a free-standing (001) slab of polar orthorhombic (Pca21) Hf<sub>0.5</sub>Zr<sub>0.5</sub>O<sub>2</sub> with 6 cation layers (polar axis ∥ c, Hf–Zr alternating planes, 1×2 cell, 2(OH⁻ on +P face + H⁺ on −P face), 2 Sc on Hf and 1 V_O per 53 Å² cell, dopants away from both surfaces in the middle layers) was studied in r²SCAN+rVV10 (remark: not checked against measurements; includes a rearrangement of a face), where its Sc substitution energy, bixbyite-structure Sc<sub>2</sub>O<sub>3</sub> consumed and monoclinic HfO<sub>2</sub> produced equals 0.192 eV per Sc.